First-principles data

Crystal	Space group	Case	Functional	Remark	Result	expt.
Ga5N2P3	No. 160	-	PET-MAD-S 1.6+D3(BJ) (machine-learned potential)	-	bulk modulus B 113 GPa	-
Al3Fe2Mn	No. 123	-	PBEsol	-	average volume per atom 12 Å3/atom	-
MoN3Nb2	No. 8	-	r2SCAN	-	electronic DOS in a window of about ±0.2 eV centered on the Fermi energy 0.346 states/eV per atom; direction-averaged Drude plasma frequency 3.918 eV; mean ρ0 × λ over crystal directions 14.41 10⁻¹⁶ Ω m²	-
Hf4PdPt3Ge4	P-43m	-	PBEsol	doubtful	average electronic part of the relative permittivity 17.27; direction-averaged n(0) 4.156	-
PtNi	R-3m	+1% biaxial strain in the (11-20) plane	r2SCAN+rVV10	-	calculated band-gap energy 0.0 eV	unstrained Pt0.5Ni0.5 (alloy, disordered fcc, Fm-3m): band gap = 0 eV (a metal, no gap)
magnesium diazide (MgN6)	No. 70	-	r2SCAN	without LO-TO splitting	highest phonon wavenumber at q = 0 (without LO–TO splitting) 2261 1/cm	-
CaGe2PtZn	No. 119	-	r2SCAN	-	ΔEf -0.6 eV/atom	-
CdGa4Sb4S	R3m	-	r2SCANh	-	calculated band-gap energy 0.8 eV	-
Ba2O3Sr	No. 71	+1.5% uniaxial strain along [010]	r2SCAN	-	min. optical phonon freq. at Γ (imag. as negative) 50.53 1/cm; average electronic part of the relative permittivity 3.786; direction-averaged n(0) 1.946	-
HfPt2	No. 139	-	HSE06	doubtful: it includes the strain energy of another functional's geometry	ΔEf -1.2 eV/atom	-
Ni2O8V2Zn	No. 64	-	r2SCAN+rVV10	-	average volume per atom 11 Å3/atom	-
Ge2SSe3	No. 8	-	HSE06+D3(BJ)	-	calculated minimum direct band gap 2.258 eV	-
Li3NaO4Sr2	No. 8	-	PBEsol	-	average volume per atom 13 Å3/atom	-
Ba3MgO	No. 221	-1% biaxial strain in the (001) plane	optB88-vdW	-	average volume per atom 34 Å3/atom	-
AlCdSbTe	No. 160	on the lattice of CdAlBiTe	HSE06	-	calculated minimum direct band gap 1.400 eV	-
La6O2Ti3	No. 139	-	PBEsol	-	min. optical phonon freq. at Γ (imag. as negative) 45.13 1/cm	-
AgCu	Pm-3m	-	vdW-DF-cx	doubtful	mean carrier speed at the Fermi energy 10.71 10⁵ m/s	-
SrLaLiSSe2	Cmcm	-	PBEsol	-	maximum phonon frequency at Γ (simulation cell) 418.6 1/cm	-
O4Pb3Zn	No. 25	-	LDA	-	electron effective mass 0.78 m_0	-
V2CIn	P63/mmc	-	HSE06	-	electronic DOS in a window of about ±0.2 eV centered on the Fermi energy 0.439 states/eV per atom	-
WAu5	Cmmm	on the lattice of WIr5	r2SCAN	-	electronic DOS in a window of about ±0.2 eV centered on the Fermi energy 0.834 states/eV per atom	-
Ba2O6PbTi	No. 225	-	PBEsol	-	average volume per atom 14 Å3/atom	-
Mg2S3SeSi	No. 1	-	PET-OMAD-S (machine-learned potential)	without LO-TO splitting	highest phonon wavenumber at q = 0 (without LO–TO splitting) 511 1/cm	-
NbO4Rb3	No. 44	-	PBEsol	doubtful	reciprocal of the direction-averaged inverse hole effective mass 3.925 m_0	-